Relaxed structures from a DFT study of B on Ga's site at the Ga core of the 30° Shockley partial in GaSb (F-43m)

They can include metastable forms and reference structures, such as a clean host or a free molecule. Learned potentials proposed many of the starting structures, and made any amorphous part.

The defect in the dipole's cell (BGa287Sb288, charge -2), relaxed in r2SCAN:
576
Lattice="23.1983 -21.2788 1.0439 21.9976 21.2788 -0.9209 0 0 17.3492" pbc="T T T"
Sb 13.518 10.185 -0.392
Ga 31.078 11.058 -0.313
Sb 18.605 6.638 -0.191
Sb 26.129 6.624 -0.163
Ga 21.113 7.514 -0.157
Ga 28.622 7.505 -0.223
Sb 21.086 10.17 -0.172
Sb 28.593 10.155 -0.226
Ga 23.591 11.048 -0.167
Ga 16.04 11.062 -0.245
Sb 16.07 13.729 -0.22
Ga 26.092 14.588 -0.163
Sb 23.713 3.083 -0.071
Ga 18.675 3.983 -0.112
Ga 26.204 3.972 -0.104
Sb 23.593 13.704 -0.131
Ga 18.591 14.604 -0.142
Sb 26.118 17.243 -0.082
Sb 18.654 17.262 -0.054
Ga 21.175 18.155 -0.024
Sb 21.352 -0.452 0.079
Ga 16.464 0.448 0.072
Ga 23.842 0.43 0.055
Sb 14.02 -0.487 0.173
Ga 14.041 -3.146 0.321
Ga 29.085 -3.086 0.266
Sb 34.203 -3.869 0.424
Ga 11.611 -6.826 0.506
Ga 34.206 -6.556 0.533
Sb 11.628 -4.213 0.516
Sb 9.082 -7.589 0.641
Ga 6.608 -3.137 0.775
Sb 6.642 -0.46 0.935
Ga 36.697 -2.958 0.971
Ga 4.204 0.476 1.042
Sb 44.58 -0.458 1.174
Ga 42.106 0.45 1.232
Sb 4.554 3.116 1.283
Ga 7.111 3.983 1.35
Sb 7.178 6.646 1.464
Sb 36.708 -0.273 1.552
Ga 37.269 3.985 1.646
Sb 37.323 6.641 1.666
Ga 9.716 7.505 1.683
Ga 12.257 11.105 1.75
Sb 12.365 3.038 1.841
Ga 32.364 7.552 1.789
Sb 32.345 10.192 1.825
Sb 34.814 2.986 1.9
Sb 14.809 6.635 1.867
Sb 29.886 6.638 1.934
Sb 17.31 10.182 1.937
Sb 10.363 -0.672 2.016
Ga 14.865 3.973 1.972
Ga 29.946 3.985 2
Sb 22.373 6.626 2.02
Ga 17.325 7.52 1.963
Ga 24.873 7.506 2.008
Sb 24.842 10.159 1.997
Ga 27.339 11.038 1.952
Ga 19.824 11.058 1.995
Sb 19.839 13.717 2.03
Sb 27.332 13.688 1.985
Ga 22.349 14.599 2.05
Sb 19.947 3.091 2.08
Sb 27.465 3.089 2.065
Ga 22.446 3.972 2.086
Sb 22.398 17.256 2.138
Ga 24.904 18.152 2.115
Sb 25.149 -0.454 2.211
Sb 32.785 -0.276 2.17
Ga 20.105 0.442 2.25
Ga 27.643 0.436 2.163
Ga 22.759 -17.263 2.336
Sb 17.617 -0.451 2.301
Ga 12.737 0.437 2.29
Sb 20.257 -18.165 2.376
Sb 22.834 -14.607 2.422
Ga 25.347 -13.719 2.43
Ga 22.833 -6.646 2.437
Sb 22.777 -3.99 2.371
Ga 17.757 -3.104 2.404
Ga 25.28 -3.107 2.372
Ga 17.822 -13.741 2.497
Sb 17.843 -11.084 2.522
Sb 25.379 -11.058 2.462
Ga 20.343 -10.19 2.47
Ga 27.897 -10.168 2.509
Sb 20.329 -7.534 2.456
Sb 27.905 -7.501 2.485
Ga 15.317 -6.664 2.545
Sb 15.277 -4.013 2.496
Sb 30.408 -3.913 2.472
Ga 32.931 -2.953 2.544
Ga 30.425 -6.588 2.567
Ga 10.338 -3.26 2.624
B 34.806 0.753 2.571
Sb 32.943 -11.093 2.672
Ga 12.849 -10.222 2.662
Sb 12.836 -7.58 2.698
Sb 35.479 -7.493 2.731
Ga 7.828 -6.72 2.829
Sb 7.843 -4.077 2.89
Ga 38.005 -6.63 2.972
Ga 8.097 0.454 2.995
Sb 38.057 -3.963 3.061
Ga 40.607 -3.121 3.167
Sb 3.036 -0.46 3.216
Ga 0.559 0.455 3.28
Sb 40.862 -0.465 3.375
Ga 38.407 0.422 3.513
Sb 8.421 3.071 3.504
Sb 38.554 3.099 3.753
Ga 36.108 7.557 3.845
Ga 10.992 3.881 3.937
Sb 10.992 6.574 3.882
Sb 13.518 10.185 3.946
Ga 33.617 4.142 3.978
Sb 33.596 6.751 3.96
Ga 13.51 7.504 4.01
Ga 31.097 11.045 4.021
Sb 18.597 6.632 4.149
Ga 28.632 7.521 4.109
Sb 28.598 10.17 4.11
Ga 16.035 11.074 4.092
Sb 16.055 13.745 4.117
Sb 16.154 3.09 4.184
Sb 31.191 3.109 4.161
Ga 18.666 3.974 4.231
Ga 26.205 3.971 4.23
Sb 26.14 6.626 4.172
Ga 21.107 7.511 4.182
Sb 21.085 10.169 4.165
Ga 23.591 11.052 4.17
Sb 23.603 13.709 4.205
Ga 18.58 14.606 4.202
Ga 26.107 14.595 4.173
Ga 31.332 0.435 4.293
Sb 23.717 3.087 4.262
Sb 18.632 17.264 4.299
Sb 26.155 17.254 4.251
Ga 21.151 18.155 4.321
Sb 21.405 -0.451 4.402
Sb 28.857 -0.444 4.368
Ga 16.297 0.445 4.441
Ga 23.892 0.436 4.374
Sb 23.986 -18.163 4.497
Ga 26.509 -17.266 4.506
Ga 21.515 -3.104 4.531
Ga 19.031 -17.263 4.568
Sb 19.084 -14.611 4.643
Sb 26.593 -14.608 4.601
Ga 21.584 -13.72 4.6
Sb 21.603 -11.065 4.633
Ga 24.111 -10.18 4.628
Sb 24.099 -7.524 4.612
Ga 19.079 -6.647 4.628
Ga 26.61 -6.643 4.638
Sb 19.024 -3.994 4.567
Sb 26.559 -3.988 4.56
Ga 29.066 -3.089 4.601
Sb 13.799 -0.483 4.566
Ga 29.118 -13.726 4.668
Sb 29.159 -11.06 4.689
Ga 16.605 -10.187 4.701
Sb 16.586 -7.539 4.696
Ga 14.014 -3.128 4.663
Sb 14.118 -11.09 4.794
Ga 31.684 -10.171 4.815
Sb 31.705 -7.492 4.757
Sb 34.267 -3.877 4.764
Ga 34.947 0.723 4.782
Ga 11.548 -6.652 4.854
Ga 34.224 -6.56 4.865
Sb 11.525 -3.983 4.87
Sb 9.076 -7.585 4.979
Ga 6.667 -3.146 5.105
Sb 6.907 -0.481 5.212
Ga 36.824 -3.077 5.251
Ga 4.406 0.451 5.334
Sb 44.483 -0.455 5.546
Ga 41.999 0.449 5.622
Sb 4.581 3.108 5.611
Sb 37.137 -0.449 5.651
Ga 7.124 3.975 5.671
Sb 7.189 6.642 5.79
Ga 37.323 4.069 5.914
Sb 34.881 3.13 6.023
Sb 37.359 6.703 5.992
Ga 9.723 7.503 6.014
Ga 12.255 11.103 6.089
Sb 12.326 3.023 6.195
Sb 14.798 6.622 6.21
Ga 32.362 7.55 6.171
Sb 32.346 10.191 6.181
Ga 14.844 3.954 6.32
Ga 29.926 3.997 6.307
Sb 29.878 6.647 6.274
Ga 17.316 7.514 6.301
Ga 24.876 7.505 6.341
Sb 17.307 10.178 6.269
Sb 24.84 10.158 6.334
Ga 27.338 11.034 6.293
Ga 19.823 11.053 6.332
Sb 27.325 13.683 6.331
Sb 32.847 -0.334 6.351
Sb 19.953 3.092 6.415
Sb 27.453 3.09 6.407
Ga 22.45 3.972 6.422
Sb 22.376 6.627 6.355
Sb 19.842 13.712 6.363
Ga 22.352 14.599 6.382
Ga 24.914 18.158 6.439
Ga 20.13 0.442 6.546
Ga 27.607 0.437 6.533
Sb 22.407 17.256 6.464
Sb 17.649 -0.456 6.571
Sb 25.123 -0.455 6.57
Sb 20.24 -18.168 6.723
Ga 22.747 -17.267 6.681
Sb 22.776 -3.988 6.712
Ga 17.76 -3.108 6.727
Ga 25.278 -3.106 6.71
Sb 22.824 -14.61 6.761
Ga 17.853 -13.705 6.827
Ga 25.336 -13.718 6.77
Sb 25.372 -11.06 6.799
Ga 20.355 -10.175 6.81
Ga 27.891 -10.176 6.848
Sb 20.332 -7.523 6.799
Sb 27.897 -7.513 6.819
Ga 22.835 -6.641 6.777
Sb 15.281 -4.018 6.815
Sb 30.394 -3.942 6.796
Ga 32.902 -2.97 6.828
Ga 12.577 0.428 6.79
Sb 17.857 -11.058 6.861
Ga 15.324 -6.669 6.869
Ga 30.416 -6.609 6.898
Sb 32.944 -11.095 7.008
Ga 12.85 -10.227 6.963
Sb 12.841 -7.587 6.963
Sb 35.474 -7.496 7.077
Ga 10.306 -3.254 7.149
Ga 7.821 -6.73 7.173
Ga 37.999 -6.641 7.333
Sb 7.818 -4.09 7.263
Sb 38.045 -3.978 7.447
Ga 40.58 -3.107 7.523
Sb 3.09 -0.452 7.475
Ga 7.925 0.476 7.502
Ga 0.611 0.456 7.556
Sb 10.287 -0.665 7.765
Sb 40.715 -0.44 7.78
Ga 38.22 0.504 7.923
Sb 8.382 3.087 7.859
Sb 38.492 3.155 8.081
Sb 10.983 6.578 8.224
Ga 36.108 7.565 8.182
Ga 10.97 3.889 8.287
Ga 33.651 3.966 8.261
Sb 33.636 6.633 8.288
Ga 13.503 7.505 8.349
Sb 13.518 10.184 8.284
Sb 28.593 10.157 8.45
Ga 16.04 11.061 8.431
Ga 31.08 11.053 8.359
Ga 31.444 0.476 8.497
Sb 16.175 3.087 8.518
Sb 31.176 3.117 8.468
Sb 18.604 6.641 8.486
Sb 26.13 6.624 8.512
Ga 21.113 7.515 8.519
Ga 28.623 7.508 8.453
Sb 21.084 10.172 8.505
Ga 23.59 11.049 8.51
Sb 16.068 13.727 8.457
Sb 23.59 13.706 8.546
Ga 18.589 14.604 8.533
Ga 26.09 14.59 8.513
Sb 23.711 3.084 8.603
Ga 18.674 3.985 8.565
Ga 26.201 3.971 8.571
Sb 26.116 17.245 8.595
Sb 18.652 17.263 8.624
Sb 28.942 -0.444 8.67
Ga 16.465 0.449 8.75
Ga 23.846 0.431 8.722
Ga 21.172 18.157 8.652
Sb 23.999 -18.163 8.827
Ga 26.52 -17.268 8.834
Sb 14.021 -0.487 8.85
Sb 21.354 -0.451 8.75
Ga 19.005 -17.268 8.91
Sb 26.597 -14.611 8.929
Ga 21.577 -13.724 8.941
Sb 24.102 -7.525 8.949
Sb 19.009 -3.989 8.907
Sb 26.563 -3.985 8.895
Ga 21.504 -3.103 8.869
Ga 29.074 -3.093 8.927
Sb 19.075 -14.611 8.983
Ga 29.125 -13.738 8.999
Sb 21.604 -11.068 8.971
Sb 29.159 -11.069 9.024
Ga 16.595 -10.187 9.04
Ga 24.111 -10.182 8.967
Sb 16.571 -7.537 9.037
Ga 19.066 -6.643 8.968
Ga 26.614 -6.642 8.973
Ga 14.042 -3.146 8.996
Sb 14.096 -11.066 9.134
Sb 31.695 -7.497 9.095
Sb 34.226 -3.866 9.089
Ga 31.682 -10.176 9.152
Ga 11.612 -6.827 9.181
Ga 34.211 -6.551 9.204
Sb 11.629 -4.214 9.191
Sb 9.084 -7.593 9.314
Ga 6.607 -3.138 9.453
Ga 36.766 -3.038 9.613
Sb 6.637 -0.461 9.613
Ga 4.197 0.474 9.72
Sb 44.567 -0.455 9.847
Ga 42.087 0.45 9.906
Sb 4.553 3.115 9.959
Ga 7.109 3.982 10.025
Sb 36.934 -0.392 10.088
Sb 7.176 6.645 10.139
Ga 37.307 4.057 10.299
Sb 37.352 6.695 10.334
Ga 9.715 7.503 10.357
Ga 12.254 11.105 10.425
Sb 12.366 3.038 10.516
Sb 34.826 3.211 10.489
Sb 14.809 6.635 10.543
Ga 32.369 7.543 10.461
Sb 32.348 10.185 10.497
Ga 14.865 3.973 10.648
Sb 29.89 6.632 10.606
Ga 17.324 7.524 10.64
Sb 17.307 10.186 10.617
Ga 27.341 11.038 10.629
Sb 10.362 -0.674 10.693
Sb 27.469 3.087 10.737
Ga 29.953 3.977 10.671
Sb 22.376 6.625 10.696
Ga 24.877 7.504 10.685
Sb 24.844 10.158 10.673
Ga 19.822 11.061 10.672
Sb 19.834 13.72 10.708
Sb 27.333 13.687 10.661
Ga 22.344 14.602 10.726
Sb 32.52 -0.433 10.777
Ga 27.641 0.434 10.827
Sb 19.949 3.091 10.755
Ga 22.448 3.971 10.763
Sb 22.392 17.259 10.817
Ga 24.9 18.153 10.792
Sb 25.148 -0.455 10.882
Ga 20.114 0.442 10.927
Ga 22.751 -17.269 11.011
Sb 22.778 -3.988 11.044
Ga 25.28 -3.107 11.044
Sb 17.624 -0.45 10.976
Ga 12.737 0.437 10.966
Sb 20.246 -18.166 11.05
Sb 22.828 -14.614 11.096
Ga 25.341 -13.729 11.105
Sb 25.369 -11.07 11.137
Ga 20.353 -10.177 11.144
Sb 20.333 -7.525 11.131
Ga 22.836 -6.641 11.111
Sb 30.357 -3.976 11.14
Ga 17.759 -3.103 11.079
Ga 17.846 -13.709 11.169
Sb 17.854 -11.061 11.196
Ga 27.885 -10.189 11.183
Sb 27.881 -7.529 11.158
Ga 15.319 -6.664 11.22
Ga 30.396 -6.636 11.239
Sb 15.279 -4.012 11.171
Ga 32.865 -3.048 11.193
Sb 32.942 -11.095 11.347
Ga 12.851 -10.223 11.338
Ga 10.338 -3.262 11.299
Ga 34.807 0.699 11.323
Sb 12.837 -7.581 11.373
Sb 35.476 -7.494 11.408
Ga 7.832 -6.727 11.506
Sb 7.845 -4.083 11.565
Ga 38.007 -6.646 11.661
Ga 8.097 0.454 11.669
Sb 38.06 -3.986 11.757
Ga 40.605 -3.123 11.85
Sb 3.022 -0.458 11.894
Ga 0.539 0.453 11.962
Sb 40.878 -0.469 12.075
Ga 38.417 0.402 12.188
Sb 8.422 3.071 12.179
Sb 38.528 3.09 12.412
Ga 36.112 7.558 12.524
Ga 10.992 3.881 12.611
Sb 10.992 6.575 12.557
Sb 13.516 10.187 12.623
Ga 33.623 4.164 12.655
Sb 33.593 6.769 12.653
Ga 13.51 7.505 12.684
Ga 31.105 11.029 12.703
Sb 31.207 3.091 12.825
Sb 18.598 6.631 12.823
Sb 26.147 6.622 12.848
Ga 28.64 7.515 12.785
Sb 21.086 10.169 12.839
Sb 28.601 10.165 12.785
Ga 16.033 11.078 12.776
Ga 23.592 11.051 12.844
Sb 16.05 13.75 12.812
Ga 26.107 14.595 12.847
Sb 16.156 3.089 12.858
Sb 23.723 3.085 12.939
Ga 18.667 3.973 12.906
Ga 26.213 3.966 12.907
Ga 21.107 7.511 12.856
Sb 23.603 13.709 12.878
Ga 18.576 14.609 12.883
Sb 26.155 17.254 12.925
Ga 31.278 0.411 12.963
Sb 18.625 17.267 12.986
Ga 21.144 18.157 13.002
Sb 21.417 -0.45 13.081
Sb 28.813 -0.456 13.058
Ga 16.299 0.444 13.115
Ga 23.909 0.435 13.057
Sb 23.978 -18.165 13.174
Ga 19.01 -17.272 13.242
Ga 26.504 -17.269 13.182
Sb 19.027 -3.992 13.243
Sb 26.547 -3.997 13.236
Ga 21.519 -3.103 13.208
Sb 13.801 -0.485 13.24
Sb 19.079 -14.615 13.317
Sb 26.589 -14.611 13.276
Ga 21.579 -13.726 13.276
Ga 29.116 -13.73 13.343
Sb 21.599 -11.069 13.309
Ga 24.106 -10.186 13.303
Sb 24.092 -7.53 13.288
Ga 26.603 -6.652 13.313
Ga 19.082 -6.644 13.304
Ga 14.015 -3.129 13.338
Ga 29.052 -3.101 13.273
Sb 29.156 -11.064 13.364
Ga 16.607 -10.183 13.378
Sb 16.588 -7.536 13.372
Sb 31.698 -7.5 13.431
Sb 34.244 -3.875 13.431
Sb 14.121 -11.088 13.473
Ga 31.682 -10.177 13.491
Ga 11.549 -6.656 13.53
Ga 34.217 -6.559 13.539
Sb 11.526 -3.987 13.545
Sb 9.08 -7.597 13.657
Ga 6.668 -3.148 13.778
Ga 34.896 0.69 13.829
Ga 36.806 -3.078 13.934
Sb 6.905 -0.482 13.884
Ga 4.404 0.451 14.006
Sb 44.469 -0.454 14.24
Ga 41.978 0.448 14.333
Sb 4.581 3.108 14.285
Ga 7.125 3.976 14.346
Sb 37.172 -0.461 14.376
Sb 7.189 6.643 14.466
Ga 37.333 4.058 14.599
Sb 34.87 3.182 14.744
Sb 37.36 6.694 14.67
Ga 9.723 7.504 14.69
Ga 12.255 11.108 14.764
Sb 12.326 3.023 14.869
Sb 14.798 6.621 14.884
Ga 32.371 7.532 14.879
Sb 17.308 10.175 14.946
Sb 32.35 10.177 14.873
Ga 14.844 3.953 14.993
Ga 29.943 3.986 14.975
Sb 22.377 6.625 15.028
Sb 29.883 6.638 14.952
Ga 17.316 7.512 14.976
Ga 24.878 7.503 15.014
Sb 24.841 10.156 15.007
Ga 27.339 11.032 14.966
Ga 19.824 11.052 15.006
Sb 19.844 13.711 15.037
Sb 27.327 13.681 15.003
Sb 32.746 -0.372 15.067
Sb 19.955 3.091 15.089
Sb 27.465 3.087 15.086
Ga 22.453 3.971 15.097
Ga 22.353 14.598 15.056
Sb 22.409 17.255 15.138
Ga 24.915 18.157 15.112
Sb 17.651 -0.457 15.246
Ga 20.133 0.441 15.221
Ga 27.625 0.435 15.245
Sb 25.136 -0.454 15.265
Sb 20.226 -18.168 15.4
Ga 22.737 -17.269 15.357
Sb 22.819 -14.613 15.438
Ga 25.332 -13.721 15.445
Sb 22.778 -3.988 15.39
Ga 17.761 -3.11 15.403
Ga 25.281 -3.107 15.391
Ga 17.851 -13.708 15.502
Sb 17.856 -11.06 15.537
Sb 25.368 -11.063 15.475
Ga 20.354 -10.177 15.485
Ga 27.887 -10.18 15.523
Sb 20.332 -7.524 15.476
Sb 27.889 -7.518 15.495
Ga 15.324 -6.671 15.546
Ga 22.835 -6.642 15.455
Sb 15.282 -4.02 15.491
Sb 30.375 -3.954 15.472
Ga 32.884 -3.006 15.512
Ga 12.578 0.427 15.462
Ga 12.851 -10.232 15.643
Sb 12.841 -7.591 15.64
Ga 30.408 -6.619 15.571
Sb 32.943 -11.093 15.686
Sb 35.47 -7.489 15.753
Ga 7.822 -6.732 15.845
Ga 10.306 -3.255 15.822
Sb 7.819 -4.092 15.935
Ga 37.988 -6.613 16.026
Sb 3.094 -0.452 16.149
Sb 38.014 -3.939 16.155
Ga 40.564 -3.098 16.208
Ga 0.618 0.456 16.233
Ga 7.927 0.476 16.174
Sb 10.288 -0.665 16.437
Sb 40.677 -0.434 16.504
Sb 8.383 3.088 16.533
Ga 38.15 0.492 16.692
Sb 38.487 3.141 16.773
Sb 10.983 6.579 16.899
Ga 36.106 7.551 16.865
Ga 10.971 3.889 16.961
Ga 33.675 3.913 17.019
Sb 33.646 6.595 17.004
Ga 13.504 7.505 17.022
Sb 16.174 3.086 17.191
Sb 31.177 3.123 17.155
Ga 31.501 0.493 17.268
Sb 28.99 -0.437 17.388
Sb 23.999 -18.162 17.5
Ga 26.52 -17.267 17.507
Ga 21.503 -3.104 17.546
Ga 19 -17.272 17.593
Sb 26.597 -14.609 17.604
Ga 21.573 -13.726 17.618
Sb 21.603 -11.069 17.647
Ga 24.111 -10.18 17.644
Sb 24.106 -7.523 17.626
Ga 19.064 -6.646 17.644
Sb 19.009 -3.992 17.583
Sb 26.572 -3.98 17.575
Sb 19.069 -14.616 17.66
Ga 29.125 -13.736 17.674
Sb 29.158 -11.067 17.7
Ga 16.593 -10.194 17.718
Sb 16.57 -7.542 17.714
Ga 26.618 -6.637 17.652
Sb 14.096 -11.078 17.813
Ga 31.68 -10.174 17.829
Sb 31.692 -7.494 17.77
